Task: estimate the PBEsol result for RbK3Sn2I12 in P1.
Answer: V/N 40 Å^3/atom

Task: estimate the PBEsol+D3(BJ) result for a N dopant on an O site in LiH2OCl in Pmma (1 of 8 replaced).
Answer: calculated largest spacing between adjacent energy levels near the Fermi level 3.801 eV and calculated energy separation between the highest filled and lowest empty states 1.402 eV

Task: estimate the HISS result for a 2D sheet of GaS2 in P-1 (2-layer).
Answer: electron affinity 3.4 eV

Q: What does r2SCAN+D3(BJ) give for YTa7Se4 in Imm2 (large pair separation)?
A: The electronic density of states near the Fermi level (within about 0.4 eV) is 0.437 states/eV per atom and the binding energy E_b of the defect pair (negative for attraction) is -2.943 eV.

Task: estimate the PET-OMat-S (machine-learned potential) result for a Si dopant on a Ge site in CaRh6Ge3Sb in P-6m2 (1 of 9 replaced).
Answer: substitutional energy -0.5 eV

Task: estimate the MS-PBEl result for a neutral La vacancy in Li2LaBiSe4 in P2/m (cell size N_atoms = 32) (remark: doubtful: the moment doesn't fit the electron count, so bands are partly filled on this k-mesh).
Answer: total magnetization of the cell 1.163 μB and maximum local spin moment 0.154 μB

Task: estimate the HSE06 result for a (100) slab of KInTe2 in I4/mcm (8.6 Å thick).
Answer: electron affinity 3.6 eV

Task: estimate the PBEsol result for a neutral Al vacancy (site 2 of 4) in Ga2Al2N3As in P1 (cell size N_atoms = 32).
Answer: electronic density of states near the Fermi level (within about 0.4 eV) 0.061 states/eV per atom

Q: What does r2SCAN+SOC give for a neutral C interstitial in HfRh6Sb in P4/mmm (32-atom cell, from the pure elements)?
A: The defect formation energy is -0.1 eV.

Q: What does vdW-DF-C09 give for a (010) slab of La3RuSn in P2_1/m (7.2 Å thick)?
A: The electronic density of states near the Fermi level (within about 0.2 eV) is 0.825 states/eV per atom.

Task: estimate the PET-OMat-S (machine-learned potential) result for TaIr2 in I4_1/amd.
Answer: lowest zone-centre optic mode frequency (negative when imaginary) 47.64 cm⁻¹

Q: What does r²SCAN give for Hf3TiPt6Ni6 in Fmm2?
A: The V/N is 14 Å^3/atom.

Task: estimate the HSE06 result for Ru4Ag2CuNi5 in Cm (remark: doubtful: it includes the strain energy of another functional's geometry).
Answer: Ru2AgCu3–Ru2AgNi3 mixing energy (Amm2 endmembers as reference) -2.682 meV per atom

Task: estimate the HSE06 result for an Al dopant on a Sn site (site 3 of 3) in SrSn5Te6 in C2/m (1 of 15 replaced) (remark: doubtful: the cells may differ in a second way, such as a distortion that only some of them made, so their differences needn't come from the stated change).
Answer: calculated largest spacing between adjacent energy levels near the Fermi level 0.326 eV

Task: estimate the HSE06 result for a neutral Co-on-Ga antisite in Mn2Co3Ga in P-3m1 (36-atom cell).
Answer: electronic density of states near the Fermi level (within about 0.4 eV) 0.352 states/eV per atom, DOS spin polarization near E_F -21.42 %, total magnetization of the cell 69.52 μB and maximum local spin moment 3.516 μB

Q: What does rev-vdW-DF2 give for a (11-20) slab of SrZn2In in R3m (4.4 Å thick)?
A: The electronic density of states near the Fermi level (within about 0.2 eV) is 0.946 states/eV per atom.

Q: What does HSE06 give for a neutral Si vacancy (site 7 of 8) in SnSi8C in P1 (cell size N_atoms = 30)?
A: The calculated energy separation between the highest filled and lowest empty states is 0.000 eV.

Task: estimate the r²SCAN result for a Pb dopant on a Ta site (next to 8 Nb) in Ta4Nb5 in P-3m1 (1 of 16 replaced).
Answer: substitutional energy 0.4 eV

Q: What does MS-B86bl give for a (010) slab of CsHgFCl2 in P2_1/m (4.5 Å thick) (remark: doubtful: the cells may differ in a second way, such as a distortion that only some of them made, so their differences needn't come from the stated change)?
A: The E_vac − E_VBM is 6.4 eV.

Task: estimate the r²SCAN result for a Hf dopant on a Ta site in Mn2Ta2O7 in C2/m (1 of 6 replaced) (remark: not the ground state).
Answer: calculated largest spacing between adjacent energy levels near the Fermi level 1.988 eV and calculated energy separation between the highest filled and lowest empty states 0.056 eV

Task: estimate the HSEsol result for Zr4NiCu in P4/mcc.
Answer: electronic density of states near the Fermi level (within about 0.4 eV) 0.862 states/eV per atom

Q: What does TASK give for Ca2AgCu3P4 in P-4m2 (remark: doubtful)?
A: The extinction coefficient at 589 nm is 1.240.

Q: What does PET-OMat-S (machine-learned potential) give for Ta6Mo3W2Co in Immm?
A: The Hill-averaged shear modulus G_H is 79.34 GPa, the VRH-averaged elastic modulus E is 212.8 GPa, the frequency of the highest optical mode at Γ in the computed cell is 229.2 cm⁻¹, the Ta6Mo5Co–Ta6W5Co mixing energy (Immm endmembers as reference) is 4.633 meV per atom, the Poisson's ratio ν_H in the Hill approximation is 0.341 and the longitudinal sound velocity v_l (polycrystalline) is 4.677 km s⁻¹.

Q: What does HLE17 give for Ta substituting for Cu in CuCNS in P63mc (1 in 8) (remark: doubtful: differences from other cells or methods may come from unequal k-meshes, smearings or other settings)?
A: The maximum local spin moment is 1.120 μB.

Task: estimate the HSE06 result for Pt substituting for Al in A15 Nb3Al in Pm-3n (25% Pt).
Answer: electronic density of states near the Fermi level (within about 0.4 eV) 0.786 states/eV per atom

Q: What does r2SCAN+SOC give for the (100) surface of BaPt2As2 in I4/mmm (8.9 Å film) (remark: doubtful: it includes the strain energy of another functional's geometry)?
A: The surface energy is 0.8 J m⁻².

Q: What does r²SCAN give for a (100) slab of Sc2Cr2CSi2 in C2/m (4.2 Å thick) (remark: doubtful: the cell isn't fully relaxed)?
A: The surface energy is 2.3 J m⁻².

Q: What does PBEsol give for a Mn dopant on a Fe site in V2MoFe in Fm-3m (1 of 8 replaced)?
A: The substitutional energy is -0.2 eV.

Task: estimate the PET-OMat-S (machine-learned potential) result for a neutral Al vacancy in Y8GaAl2 in P-1 (relative to the pure elements, supercell of 33 atoms).
Answer: defect formation energy 1.8 eV

Task: estimate the HSE03 result for a (100) film of Ta6Ru5Rh (about 12 Å thick ({110} on the underlying tetragonal axes), with Fe for the outermost Ru) (remark: doubtful).
Answer: work function 4.4 eV

Q: What does PET-OMat-S (machine-learned potential) give for YMn2Ga4 in I4/mmm?
A: The V/N is 16 Å^3/atom.

Q: What does r²SCAN give for a (010) slab of Sr3InAlSi2 in Imm2 (9.5 Å thick)?
A: The work function is 3.2 eV.